First-principles data

Cd<sub>4</sub>ZnS<sub>5</sub> (R3m, rhombohedral)
functional: the study of doping limits (r2SCAN, against HSE06's band edges)
n-type pinning energy below the CBM: -0.54 eV
Fermi-level limit for hole doping, measured upward from the top of the valence band: 0.00 eV
larger of the doping-limit offsets E<sub>C</sub> − E<sub>lim</sub>(n) and E<sub>lim</sub>(p) − E<sub>V</sub>: 0.00 eV

Mg<sub>3</sub>Ta<sub>2</sub>O<sub>8</sub> (C2/c, monoclinic)
functional: the study of doping limits (r2SCAN, against HSE06's band edges)
n-type pinning energy below the CBM: 1.04 eV

Cd<sub>3</sub>BeTe<sub>4</sub> (I-42m, tetragonal)
functional: the study of doping limits (r2SCAN+rVV10, against HSE06's band edges)
n-type pinning energy below the CBM: 0.30 eV
Fermi-level limit for hole doping, measured upward from the top of the valence band: -0.43 eV

lanthanum pentaphosphide (P2<sub>1</sub>/m, monoclinic)
functional: the study of doping limits (r2SCAN, against HSE06's band edges)
n-type pinning energy below the CBM: -0.904 eV